Calculated properties

r2SCAN+rVV10 gives (0001)-oriented wurtzite AlN between short-circuited (110)-oriented NiAl electrodes (8 cation planes thick, CsCl-type NiAl strained to fit the film, abrupt single-domain model, polarized from bottom to top, with one N moved from the film's outermost layer into the electrode at the top interface, one per 42 Å², neutral cell, planes counted from the interface that the polarization points away from) (remark: not checked against measurements; the electrode is strained by up to 6.0%) a band shift ΔE in cation layer 7 (defective minus pristine, Fermi levels aligned) of -0.46 eV and a band shift ΔE in cation layer 8 (defective minus pristine, Fermi levels aligned) of -0.40 eV.

r2SCAN+rVV10 predicts that (0001)-oriented wurtzite AlN between short-circuited (110)-oriented CoAl electrodes (8 cation planes thick, CsCl-type CoAl strained to fit the film, abrupt single-domain model, polarized from bottom to top, with one N vacancy in the outermost layer at the top interface, one per 42 Å², neutral cell, planes counted from the interface that the polarization points away from) (remark: not checked against measurements) has a band shift ΔE in cation layer 7 (defective minus pristine, Fermi levels aligned) of -0.18 eV and a band shift ΔE in cation layer 8 (defective minus pristine, Fermi levels aligned) of -0.27 eV.